Calculated properties

Crystal; Space group; System; Theory; Result
In2HfI6; #148; gap: HSE06; the Bethe-Salpeter equation (on r2SCAN's bands); "BSE binding energy of the lowest singlet exciton 0.438 eV; splitting between the lowest singlet and the lowest bright exciton 0.000 meV; energy of the first non-dark singlet exciton relative to the lowest singlet 0.000 meV; total oscillator strength f_tot of the first bright exciton 1.76 per nm³; first bright exciton's oscillator strength in its most strongly absorbed polarisation 2.6 per nm³; energy of the lowest singlet exciton relative to the lowest triplet 82.0 meV"
ScSI; #59; gap: HSE06; the Bethe-Salpeter equation (on r2SCAN's bands); "BSE binding energy of the lowest singlet exciton 0.208 eV; splitting between the lowest singlet and the lowest bright exciton 0.000 meV; energy of the first non-dark singlet exciton relative to the lowest singlet 0.000 meV; total oscillator strength f_tot of the first bright exciton 0.28 per nm³; first bright exciton's oscillator strength in its most strongly absorbed polarisation 0.8 per nm³; energy of the lowest singlet exciton relative to the lowest triplet 11.9 meV"
Ga(NO2)(NO3)4; #5; gap: HSE06; the Bethe-Salpeter equation (on r2SCAN's bands); "BSE binding energy of the lowest singlet exciton 1.988 eV; energy of the first non-dark singlet exciton relative to the lowest singlet 171 meV; energy of the lowest singlet exciton relative to the lowest triplet 454.2 meV"
La12Ga20O47Se; #1; -; the Bethe-Salpeter equation (on r2SCAN's bands); "BSE binding energy of the lowest singlet exciton 0.309 eV; energy of the first non-dark singlet exciton relative to the lowest singlet 0.000 meV"
NASICON-type PbTi4(PO4)6; -; gap: HSE06; the Bethe-Salpeter equation (on r2SCAN's bands); "BSE binding energy of the lowest singlet exciton 1.261 eV; splitting between the lowest singlet and the lowest bright exciton 0.000 meV; energy of the first non-dark singlet exciton relative to the lowest singlet 0.000 meV; total oscillator strength f_tot of the first bright exciton 0.12 per nm³; first bright exciton's oscillator strength in its most strongly absorbed polarisation 0.3 per nm³; energy of the lowest singlet exciton relative to the lowest triplet 132.0 meV"
BaY2S4; #62; -; the Bethe-Salpeter equation (on r2SCAN's bands); "BSE binding energy of the lowest singlet exciton 0.183 eV; energy of the first non-dark singlet exciton relative to the lowest singlet 183 meV; energy of the lowest singlet exciton relative to the lowest triplet 4.9 meV"
columbite-type CaNb2O6; -; gap: G0W0; the Bethe-Salpeter equation (on r2SCAN's bands); "BSE binding energy of the lowest singlet exciton 1.188 eV; splitting between the lowest singlet and the lowest bright exciton 214 meV; energy of the first non-dark singlet exciton relative to the lowest singlet 0.000 meV; total oscillator strength f_tot of the first bright exciton 0.67 per nm³; first bright exciton's oscillator strength in its most strongly absorbed polarisation 2.0 per nm³; energy of the lowest singlet exciton relative to the lowest triplet 152.6 meV"
wolframite-type InTaO4; -; gap: HSE06; the Bethe-Salpeter equation (on r2SCAN's bands); "BSE binding energy of the lowest singlet exciton 0.748 eV; splitting between the lowest singlet and the lowest bright exciton 106 meV; energy of the first non-dark singlet exciton relative to the lowest singlet 106 meV; total oscillator strength f_tot of the first bright exciton 0.14 per nm³; first bright exciton's oscillator strength in its most strongly absorbed polarisation 0.4 per nm³; energy of the lowest singlet exciton relative to the lowest triplet 119.9 meV"
La(HCO2)3; #160; gap: G0W0; the Bethe-Salpeter equation (on r2SCAN's bands); "BSE binding energy of the lowest singlet exciton 2.415 eV; splitting between the lowest singlet and the lowest bright exciton 1316 meV; energy of the first non-dark singlet exciton relative to the lowest singlet 69 meV; energy of the lowest singlet exciton relative to the lowest triplet 444.8 meV"
orthorhombic InVO4; -; gap: HSE06; the Bethe-Salpeter equation (on r2SCAN's bands); "BSE binding energy of the lowest singlet exciton 1.385 eV; energy of the first non-dark singlet exciton relative to the lowest singlet 0.000 meV; energy of the lowest singlet exciton relative to the lowest triplet 438.0 meV"
rocksalt SrSe; #225; -; the Bethe-Salpeter equation (on r2SCAN's bands); "BSE binding energy of the lowest singlet exciton 0.287 eV; splitting between the lowest singlet and the lowest bright exciton 20 meV; energy of the first non-dark singlet exciton relative to the lowest singlet 20 meV; total oscillator strength f_tot of the first bright exciton 4.15 per nm³; first bright exciton's oscillator strength in its most strongly absorbed polarisation 4.2 per nm³; energy of the lowest singlet exciton relative to the lowest triplet 64.5 meV"
double perovskite Sr2CaTeO6; -; gap: HSE06; the Bethe-Salpeter equation (on r2SCAN's bands); "BSE binding energy of the lowest singlet exciton 1.199 eV; splitting between the lowest singlet and the lowest bright exciton 838 meV; energy of the first non-dark singlet exciton relative to the lowest singlet 722 meV; energy of the lowest singlet exciton relative to the lowest triplet 304.4 meV"
Pb6GeO8; P63mc; gap: HSE06; the Bethe-Salpeter equation (on r2SCAN's bands); "BSE binding energy of the lowest singlet exciton 0.361 eV; splitting between the lowest singlet and the lowest bright exciton 38 meV; energy of the first non-dark singlet exciton relative to the lowest singlet 38 meV; total oscillator strength f_tot of the first bright exciton 0.11 per nm³; first bright exciton's oscillator strength in its most strongly absorbed polarisation 0.2 per nm³"